DFT results

With PBEsol, we obtain for the (11-20) surface of HfSnS2 (R-3m) (13.9 Å film) a work function of 4.3 eV.
Calculations on a (100) film of Hf₂Co₂In (approximately 7 Å thick, indexed in the ordered unit cell, with Mn on the outermost Co sites) with HSE06 yield a work function of 3.9 eV.
With SCAN+rVV10, we obtain for a (110) film of Nb₂RuTe₄ (approximately 11 Å thick, indexed in the unit cell of the ordered structure) a work function of 4.6 eV.
Calculations on Ca₄La₂As₃O₂(101) surface (No. 139) (13.3 Å thick layer) with LDA yield a work function of 2.3 eV.
Calculations on Heusler TaCo₂Ga(110) surface (6.2 Å thick layer) with r2SCAN (remark: doubtful) yield a work function of 4.5 eV.
Calculations on a (100) film of Ag₈Cu (slab thickness ca. 9 Å, Miller indices {731} in the underlying cubic lattice, Zn substitution at the outermost Ag positions) with BEEF-vdW yield a work function of 4.3 eV.
Calculations on Ti₃C₂O(010) surface (No. 12) (9.1 Å thick layer) with PBEsol yield a work function of 3.3 eV.
With r2SCAN, we obtain for AuCoS₂(010) surface (No. 13) (9.9 Å thick layer) a work function of 5.1 eV.
Calculations on SrCaAg₃(001) surface (No. 63) (9.3 Å thick layer) with v2-sregTM yield a work function of 3.3 eV.
With mBEEF, we obtain for MnCo₂(010) surface (No. 63) (19.0 Å thick layer) (remark: doubtful) a work function of 4.5 eV.
Calculations on MoPt₃Pd₃(0001) surface (No. 176) (9.0 Å thick layer) with vdW-DF-cx yield a work function of 5.4 eV.
Calculations on Ti₂TaW₂Mo₄(001) surface (No. 12) (6.7 Å thick layer) with r2SCAN yield a work function of 4.6 eV.